Calculated properties

niobium(IV) bromide [C2/m] was studied in r2SCAN+rVV10, where its vibrational Helmholtz energy A_vib at 50 K equals 24 meV per atom, its vibrational Helmholtz energy A_vib at 100 K equals 18 meV per atom, its vibrational Helmholtz energy A_vib at 200 K equals -8 meV per atom, its vibrational Helmholtz energy A_vib at 298 K equals -44 meV per atom, its vibrational Helmholtz energy A_vib at 600 K equals -200 meV per atom and its vibrational Helmholtz energy A_vib at 1000 K equals -467 meV per atom.
ZnMnSn₂O₆ [R3] was studied in r2SCAN+U, where its vibrational Helmholtz energy A_vib at 50 K equals 63 meV per atom, its vibrational Helmholtz energy A_vib at 100 K equals 62 meV per atom, its vibrational Helmholtz energy A_vib at 200 K equals 53 meV per atom, its vibrational Helmholtz energy A_vib at 298 K equals 36 meV per atom, its vibrational Helmholtz energy A_vib at 600 K equals -52 meV per atom and its vibrational Helmholtz energy A_vib at 1000 K equals -225 meV per atom.
Ca₃GeN₃ [R3̄] was studied in DFT (r2SCAN), where its vibrational Helmholtz energy A_vib at 50 K equals 58 meV per atom, its vibrational Helmholtz energy A_vib at 100 K equals 57 meV per atom, its vibrational Helmholtz energy A_vib at 200 K equals 47 meV per atom, its vibrational Helmholtz energy A_vib at 298 K equals 30 meV per atom, its vibrational Helmholtz energy A_vib at 600 K equals -61 meV per atom and its vibrational Helmholtz energy A_vib at 1000 K equals -239 meV per atom.
Ag2PSe4 [Cmcm] was studied in DFT (r2SCAN), where its vibrational Helmholtz energy A_vib at 50 K equals 24 meV per atom, its vibrational Helmholtz energy A_vib at 100 K equals 16 meV per atom, its vibrational Helmholtz energy A_vib at 200 K equals -13 meV per atom, its vibrational Helmholtz energy A_vib at 298 K equals -53 meV per atom, its vibrational Helmholtz energy A_vib at 600 K equals -219 meV per atom and its vibrational Helmholtz energy A_vib at 1000 K equals -499 meV per atom.
Within DFT (r2SCAN), InP₄N₇ [Pmn2₁] is found to have a vibrational Helmholtz energy A_vib at 50 K of 107 meV per atom, a vibrational Helmholtz energy A_vib at 100 K of 106 meV per atom, a vibrational Helmholtz energy A_vib at 200 K of 100 meV per atom, a vibrational Helmholtz energy A_vib at 298 K of 88 meV per atom, a vibrational Helmholtz energy A_vib at 600 K of 25 meV per atom and a vibrational Helmholtz energy A_vib at 1000 K of -107 meV per atom.
Y₂ScAlO₆ [P2₁/c] was studied in DFT (r2SCAN), where its vibrational Helmholtz energy A_vib at 50 K equals 69 meV per atom, its vibrational Helmholtz energy A_vib at 100 K equals 68 meV per atom, its vibrational Helmholtz energy A_vib at 200 K equals 61 meV per atom, its vibrational Helmholtz energy A_vib at 298 K equals 47 meV per atom, its vibrational Helmholtz energy A_vib at 600 K equals -32 meV per atom and its vibrational Helmholtz energy A_vib at 1000 K equals -191 meV per atom.
KYCu₂O₄ [P4/mmm] was studied in DFT (r2SCAN), where its vibrational Helmholtz energy A_vib at 50 K equals 53 meV per atom, its vibrational Helmholtz energy A_vib at 100 K equals 51 meV per atom, its vibrational Helmholtz energy A_vib at 200 K equals 41 meV per atom, its vibrational Helmholtz energy A_vib at 298 K equals 21 meV per atom, its vibrational Helmholtz energy A_vib at 600 K equals -77 meV per atom and its vibrational Helmholtz energy A_vib at 1000 K equals -264 meV per atom.
CaAgP [P6̄2m] was studied in DFT (r2SCAN), where its vibrational Helmholtz energy A_vib at 50 K equals 30 meV per atom, its vibrational Helmholtz energy A_vib at 100 K equals 26 meV per atom, its vibrational Helmholtz energy A_vib at 200 K equals 6 meV per atom, its vibrational Helmholtz energy A_vib at 298 K equals -24 meV per atom, its vibrational Helmholtz energy A_vib at 600 K equals -161 meV per atom and its vibrational Helmholtz energy A_vib at 1000 K equals -401 meV per atom.
Within DFT (r2SCAN), CaLaAlO₄ [I4mm] is found to have a vibrational Helmholtz energy A_vib at 50 K of 64 meV per atom, a vibrational Helmholtz energy A_vib at 100 K of 63 meV per atom, a vibrational Helmholtz energy A_vib at 200 K of 54 meV per atom, a vibrational Helmholtz energy A_vib at 298 K of 37 meV per atom, a vibrational Helmholtz energy A_vib at 600 K of -50 meV per atom and a vibrational Helmholtz energy A_vib at 1000 K of -222 meV per atom.
Within r2SCAN+U, WO2 [P42/mnm] is found to have a vibrational Helmholtz energy A_vib at 50 K of 69 meV per atom, a vibrational Helmholtz energy A_vib at 100 K of 67 meV per atom, a vibrational Helmholtz energy A_vib at 200 K of 59 meV per atom, a vibrational Helmholtz energy A_vib at 298 K of 44 meV per atom, a vibrational Helmholtz energy A_vib at 600 K of -37 meV per atom and a vibrational Helmholtz energy A_vib at 1000 K of -201 meV per atom.
MnInCr₂O₆ [P1] was studied in r2SCAN+U, where its vibrational Helmholtz energy A_vib at 50 K equals 71 meV per atom, its vibrational Helmholtz energy A_vib at 100 K equals 70 meV per atom, its vibrational Helmholtz energy A_vib at 200 K equals 64 meV per atom, its vibrational Helmholtz energy A_vib at 298 K equals 50 meV per atom, its vibrational Helmholtz energy A_vib at 600 K equals -26 meV per atom and its vibrational Helmholtz energy A_vib at 1000 K equals -182 meV per atom.
Within r2SCAN+rVV10, Tl₆SBr₄ [P4/mnc] is found to have a vibrational Helmholtz energy A_vib at 50 K of 9 meV per atom, a vibrational Helmholtz energy A_vib at 100 K of -3 meV per atom, a vibrational Helmholtz energy A_vib at 200 K of -45 meV per atom, a vibrational Helmholtz energy A_vib at 298 K of -98 meV per atom, a vibrational Helmholtz energy A_vib at 600 K of -307 meV per atom and a vibrational Helmholtz energy A_vib at 1000 K of -643 meV per atom.
Within DFT (r2SCAN), Hf₅ZnSb₃ [P6₃/mcm] is found to have a vibrational Helmholtz energy A_vib at 50 K of 24 meV per atom, a vibrational Helmholtz energy A_vib at 100 K of 19 meV per atom, a vibrational Helmholtz energy A_vib at 200 K of -4 meV per atom, a vibrational Helmholtz energy A_vib at 298 K of -39 meV per atom, a vibrational Helmholtz energy A_vib at 600 K of -189 meV per atom and a vibrational Helmholtz energy A_vib at 1000 K of -448 meV per atom.
AlNb(PO₄)₂(SO₄) [Cc] was studied in DFT (r2SCAN), where its vibrational Helmholtz energy A_vib at 50 K equals 98 meV per atom, its vibrational Helmholtz energy A_vib at 100 K equals 97 meV per atom, its vibrational Helmholtz energy A_vib at 200 K equals 90 meV per atom, its vibrational Helmholtz energy A_vib at 298 K equals 77 meV per atom, its vibrational Helmholtz energy A_vib at 600 K equals 7 meV per atom and its vibrational Helmholtz energy A_vib at 1000 K equals -136 meV per atom.
Within r2SCAN+rVV10, BaZnGeSe₄ [Ama2] is found to have a vibrational Helmholtz energy A_vib at 50 K of 25 meV per atom, a vibrational Helmholtz energy A_vib at 100 K of 19 meV per atom, a vibrational Helmholtz energy A_vib at 200 K of -6 meV per atom, a vibrational Helmholtz energy A_vib at 298 K of -41 meV per atom, a vibrational Helmholtz energy A_vib at 600 K of -195 meV per atom and a vibrational Helmholtz energy A_vib at 1000 K of -458 meV per atom.
Ag [Fm-3m] was studied in DFT (r2SCAN), where its vibrational Helmholtz energy A_vib at 50 K equals 19 meV per atom, its vibrational Helmholtz energy A_vib at 100 K equals 12 meV per atom, its vibrational Helmholtz energy A_vib at 200 K equals -15 meV per atom, its vibrational Helmholtz energy A_vib at 298 K equals -55 meV per atom, its vibrational Helmholtz energy A_vib at 600 K equals -220 meV per atom and its vibrational Helmholtz energy A_vib at 1000 K equals -500 meV per atom.